DFT results

1. Lu$_2$Co$_{11}$Zn$_6$ (space group R$\bar{3}$m): r2SCAN largest local moment 1.91 μB, magnetization 0.82 T, absolute value of the spin polarization at E$_F$ 34 %, lowest energy among non-FM spin configurations, referenced to FM 74 meV per magnetic atom
2. Ra$_2$BaUO$_6$ (space group P1): r2SCAN V/N 21.1 Å³ per atom
3. NaReO4 (space group Cmcm): r2SCAN ρ 4.64 g/cm^3, E$_{hull}$ (compound itself excluded from the hull) 14 meV per atom, cohesion energy 5.30 eV/atom [expt.: NaReO4 (I41/a): density 5.39 g/cm³ (298 K)]
4. La$_3$CuO$_6$ (space group C2/m), ISPIN = 1: r2SCAN+U V/N 16.1 Å³ per atom
5. Ni3TeO6 (space group R-3), gap: HSE06, wavelength: 589, thickness: 500: an independent-particle absorption spectrum (r2SCAN+U, shifted to HSE06's gap) theoretical absorption onset relative to the band gap 0.74 eV, refractive index at 589 nm 2.07, refractive-index anisotropy at 589 nm 0.093
6. TaMo$_2$Si$_6$ (space group I4/mmm): r2SCAN net spin moment 0.00 μB/atom
7. CuMnTeI (space group I2$_1$2$_1$2$_1$): r2SCAN largest local moment 4.33 μB, magnetization 0.00 T, lowest energy among non-FM spin configurations, referenced to FM -57 meV per magnetic atom
8. K$_2$PdBrF$_3$ (space group Amm2): HSE06 theoretical E$_g$^dir 2.49 eV
9. KNiMoF$_6$ (space group F$\bar{4}$3m): r2SCAN V/N 14.7 Å³ per atom
10. ZrGeTe$_4$ (space group Cmc2$_1$): r2SCAN+rVV10 ρ 6.23 g/cm^3, E$_{hull}$ (compound itself excluded from the hull) -33 meV per atom, cohesion energy 3.94 eV/atom
11. Cs$_2$NaCrCl$_6$ (space group Fm$\bar{3}$m): r2SCAN+U+rVV10 heat of formation -1.99 eV/atom
12. CrO (space group P4$_2$/m): r2SCAN+U V/N 11.0 Å³ per atom